First-principles data

tetragonal Ti5CN4 (space group I4/mmm), point defect V_C^{0}, 50-atom cell, from the pure elements | PBEsol | defect formation energy 0.8 eV
Cs5Nb2S4Br9 (space group Immm), neutral Nb vacancy, 40-atom cell, from the pure elements | HSE06 | defect formation energy 6.2 eV
orthorhombic TaNbRu4Co2 (space group Pmm2), point defect Co_Ta^{0}, 32-atom cell, from the pure elements | PET-OMat-S (machine-learned potential) | defect formation energy 2.0 eV
tetragonal La2SbTe3 (space group P4/nmm), point defect Sb_Te^{0} (site 2 of 3), 24-atom cell, from the pure elements | HSE06 (remark: doubtful: it includes the strain energy of another functional's geometry) | defect formation energy 1.8 eV